First-principles data

With perturbation theory (r2SCAN), we obtain for Ge1 Pt1 Se1 (space group Pca2₁) an electronic permittivity, as AMSET was given it of 18.8. Calculations on defect chalcopyrite ZnGa2S4 (space group I-4) with perturbation theory (r2SCAN) yield an electronic permittivity, as AMSET was given it of 5.6. Calculations on Be5Te3Se2 (space group I-4m2) with perturbation theory (r2SCAN) yield an electronic permittivity, as AMSET was given it of 6.4. Calculations on ScGaTe3 (space group Cmc21) with perturbation theory (r2SCAN) yield an electronic permittivity, as AMSET was given it of 9.9.